[HSE] FeVCl6 (C2/c): calculated layer band gap = 2.49 eV
[HSE] BaSn2As2 (R-3m): calculated layer band gap = 1.23 eV
[r2SCAN+rVV10] Mg(OH)2 (P-3m1): calculated layer band gap = 4.06 eV
[r2SCAN+rVV10] P2TeO6F2 (P-3): calculated layer band gap = 4.45 eV, calculated layer least direct gap = 4.46 eV, calculated layer band gap with spin-orbit coupling = 4.00 eV
[r2SCAN+rVV10] BeNH (P4/nmm): calculated layer band gap = 3.76 eV
[r2SCAN+rVV10] Ag2TeO3 (C2/m): calculated layer band gap = 2.16 eV, calculated layer least direct gap = 2.37 eV, calculated layer band gap with spin-orbit coupling = 2.14 eV
[HSE] C2H2AgN7O4 (P2_12_12_1): calculated layer band gap = 4.10 eV
[r2SCAN+U+rVV10] Cr2O5 (Cmcm): calculated layer band gap = 1.70 eV, calculated layer least direct gap = 1.84 eV
[HSE] GeI2 (R-3m): calculated layer band gap = 2.80 eV
[HSE] BaGa2Br6 (R3): calculated layer band gap = 4.47 eV
[HSE] CeGeI6 (C2/m): calculated layer band gap = 1.35 eV
[r2SCAN+rVV10] SbOF3 (Immm): calculated layer band gap = 2.96 eV, calculated layer least direct gap = 3.78 eV, calculated layer band gap with spin-orbit coupling = 2.97 eV
[HSE] MnRe2O8 (C2/m): calculated layer band gap = 3.86 eV
[HSE] AgTa2F12 (P-1): calculated layer band gap = 3.26 eV
[HSE] BaAg2(CO3)2 (P-3): calculated layer band gap = 4.37 eV
[HSE] Bi3As (R3m): calculated layer band gap = 0.18 eV
[HSE] RbAgBi2Br8 (P-1): calculated layer band gap = 2.77 eV
[HSE] PaICl (C2/m): calculated layer band gap = 0.31 eV
[HSE] YPSe3S (P-1): calculated layer band gap = 2.40 eV
[r2SCAN+rVV10] PdSnTe4 (P2/m): calculated layer band gap = 0.00 eV
[HSE] GaSe (C2/m): calculated layer band gap = 2.46 eV
[HSE] AsSeS (C2/m): calculated layer band gap = 1.69 eV
[HSE] KBiHg2Br8 (P-1): calculated layer band gap = 3.57 eV
[HSE] CdCoCl4 (C2/m): calculated layer band gap = 4.41 eV
[HSE] ordered Cd0.75Zn0.25Cl2 (R-3m): calculated layer band gap = 5.52 eV
[HSE] NbSe2 (P-6m2), layer: kind 2 of 3: calculated layer band gap = 0.50 eV
[r2SCAN+rVV10] InBr3 (C2/m): calculated layer band gap = 3.59 eV, calculated layer least direct gap = 3.63 eV
[HSE] C6H6Cl2KNO3S (P2_1/c): calculated layer band gap = 4.65 eV
[HSE] Ge3Sb2O9 (P6_3/m): calculated layer band gap = 5.58 eV
[HSE] Y2GeCl2 (R-3m): calculated layer band gap = 0.55 eV
[HSE] KNbOCl4 (C2): calculated layer band gap = 3.70 eV
[HSE] As2S3 (P-1): calculated layer band gap = 3.26 eV